monoclinic InCdAgS$_3$ (#8)
functional: r²SCAN+rVV10
formation enthalpy: -0.61 eV atom⁻¹

orthorhombic MgLuRbS$_3$ (#63)
functional: DFT-r2SCAN
formation enthalpy: -1.91 eV atom⁻¹

orthorhombic SnZrO$_4$ (#65)
functional: DFT-r2SCAN
formation enthalpy: -2.77 eV atom⁻¹

cubic Al$_4$GaAgS$_8$ (#216)
functional: DFT-r2SCAN
formation enthalpy: -1.05 eV atom⁻¹

rhombohedral MoY$_6$O$_{12}$ (#148)
functional: DFT-HSE06
formation enthalpy: -3.38 eV atom⁻¹

orthorhombic W$_2$VTi (#71)
functional: DFT-r2SCAN
formation enthalpy: -0.03 eV atom⁻¹

Li2MgSi (P-43m)
functional: DFT-r2SCAN
formation enthalpy: -0.27 eV atom⁻¹

monoclinic Ag$_2$MgSr$_2$ (#15)
functional: DFT-r2SCAN
formation enthalpy: -0.25 eV atom⁻¹

trigonal Ti$_6$ON$_2$ (#162)
functional: DFT-r2SCAN
formation enthalpy: -1.59 eV atom⁻¹

cristobalite-like BPO$_4$
functional: r²SCAN+rVV10
formation enthalpy: -2.51 eV atom⁻¹

orthorhombic WTbC$_2$ (#62)
functional: DFT-r2SCAN
formation enthalpy: -0.39 eV atom⁻¹

tetragonal SnNbZr (#139)
functional: DFT-r2SCAN
formation enthalpy: -0.47 eV atom⁻¹

cubic AgS$_2$ (#205)
functional: DFT-HSE06
formation enthalpy: 0.04 eV atom⁻¹

trigonal SnBi$_4$Te$_7$ (#164)
functional: r²SCAN+rVV10
formation enthalpy: -0.27 eV atom⁻¹
lab value: formation enthalpy -255.8 kJ/mol (298 K, EMF)

tetragonal In$_4$GeSb$_2$Te (#121)
functional: DFT-r2SCAN
formation enthalpy: -0.24 eV atom⁻¹

KAg2PS4 (I-42m)
functional: r²SCAN+rVV10
formation enthalpy: -0.59 eV atom⁻¹

tetragonal InNi$_2$Tm$_2$ (#127)
functional: DFT-r2SCAN
formation enthalpy: -0.56 eV atom⁻¹

rhombohedral Ti$_3$ScN$_4$ (#166)
functional: DFT-r2SCAN
formation enthalpy: -2.01 eV atom⁻¹

NbCoSi (Pnma)
functional: DFT-r2SCAN
formation enthalpy: -0.69 eV atom⁻¹

orthorhombic MgGeN$_2$
functional: r²SCAN+rVV10
formation enthalpy: -0.79 eV atom⁻¹

orthorhombic ordered Cd$_{0.5}$Zn$_{0.5}$Sb (#19)
functional: r²SCAN+rVV10
formation enthalpy: -0.05 eV atom⁻¹

low-pressure Mg$_3$BN$_3$
functional: r²SCANh
formation enthalpy: -1.04 eV atom⁻¹

trigonal Al$_2$TaTi$_3$C$_2$ (#156)
functional: DFT-r2SCAN
formation enthalpy: -0.76 eV atom⁻¹

rhombohedral Zr$_4$KSe$_8$ (#166)
functional: DFT-r2SCAN
formation enthalpy: -1.62 eV atom⁻¹